Simulation summary

## Rh2ZnAl [Fm-3m, No. 225], uniaxially strained by -1% along [001]
DFT-r2SCAN results
mean atomic volume: 13.2 Å³/atom